According to HSE06, a calcium substitutional on gallium adjacent to an iron substitutional on gallium in wurtzite GaN (charge +1, spin 5/2, about Cs symmetry, nucleus: Ga with 4 N at 1.92 to 1.97 Å, 6.24 Å from the atom with the most spin, mean of 2 alike) (remark: the ground state is unsure; the isotropic part lacks core polarization) has a principal ⁶⁹Ga hyperfine value (smallest in size) of -18.3 MHz, a principal ⁶⁹Ga hyperfine value (middle in size) of -19.1 MHz and a principal ⁶⁹Ga hyperfine value (largest in size) of -19.5 MHz. At the HSE06 level, a calcium substitutional on gallium adjacent to a tin substitutional on gallium in beta-Ga2O3 (charge +1, spin 1/2, on the Ga site with 6 O at a mean 2.00 Å and the Ga site with 6 O at a mean 2.00 Å, about C1 symmetry, nucleus: Ga with 6 O at 1.94 to 2.08 Å, 4.38 Å from the atom with the most spin) (remark: the isotropic part lacks core polarization) shows a principal ⁶⁹Ga hyperfine value (smallest in size) of -8.37 MHz, a principal ⁶⁹Ga hyperfine value (middle in size) of -10.6 MHz and a principal ⁶⁹Ga hyperfine value (largest in size) of -10.9 MHz.